First-principles data

| compound | system | functional | remark | dopant solution energy per Ba atom, rock-salt BaO consumed and monoclinic ZrO2 released [eV per Ba] |
|---|---|---|---|---|
| vacuum-separated ZrO2 (-111) slab containing 6 cation layers and constructed from the monoclinic structure (space group P21/c) | clean surfaces, 1 Ba substituting for Zr and 1 O vacancy per 44 Å² cell, dopants in the subsurface (second) cation layer | one-shot HSE06 on r2SCAN+rVV10 orbitals and geometries | not checked against measurements | 1.544 |